## Fe3 Mo1 Si2 (P4/mmm)
DFT-r2SCAN results
formation energy: -0.10 eV atom⁻¹

## O8 Sn1 Zr3 (P-43m)
DFT-r2SCAN results
formation energy: -3.23 eV atom⁻¹

## As1 S2 Sb3 Se4 (Cm)
rVV10 results
formation energy: -0.26 eV atom⁻¹

## ordered ZrPtSTe<sub>1.5</sub>Se<sub>1.5</sub> (Cm)
rVV10 results
formation energy: -0.72 eV atom⁻¹